Computed values

With DFT-r2SCAN, we obtain for Cs2Bi2Al2O7 (P-3m1) an electron mass m* in the basal (ab) plane of 0.62 m₀ and an electron effective mass along the c axis of 1.6 m₀. Calculations on FeV2O5 (Cmcm) with r2SCAN+U yield a m_e*[010] of 3.0 m₀ and a m_e*[100] of 3.6 m₀. Calculations on KPrP4O12 (C2/c) with DFT-r2SCAN yield a m_e*[010] of 0.51 m₀, a conduction-band effective mass at 9° from the a axis of 0.54 m₀ and a m_e* at 9° from the ab-plane normal of 0.57 m₀. With DFT-r2SCAN, we obtain for K2TlSc3F12 (R-3m) an electron mass m* in the basal (ab) plane of 5.2 m₀. With DFT-r2SCAN, we obtain for GdBe3As3 (R-3) an electron mass m* in the basal (ab) plane of 0.34 m₀ and an electron effective mass along the c axis of 2.1 m₀. With DFT-r2SCAN, we obtain for Ba3Nb2O2(PO4)4 (P-1) a m_e*[100] of 3.8 m₀. Calculations on CsYCuCl5 (C2/c) with r2SCAN+rVV10 yield a m_e* at 9° from c of 0.59 m₀, a m_e*[010] of 1.5 m₀ and an electron effective mass m* along a direction tilted 9° from the reciprocal axis a* of 1.9 m₀. With DFT-r2SCAN, we obtain for Na2YCuF8 (P-1) a conduction-band effective mass at 2° from [110] of 6.7 m₀.